Simulation summary

Within DFT-PBEsol, hexagonal LaAgSb (P63/mmc, No. 194) is found to have a lowest optical phonon at the zone centre (negative if imaginary) of 39.09 cm⁻¹, a resistivity from phonons at 300 K (in the basal plane) of 120.6 μΩ cm, a resistivity from phonons at 300 K (along c) of 64.17 μΩ cm, an electron-phonon coupling constant λ of 0.630 and an electrons' mean free path at 300 K of 2.300 nm.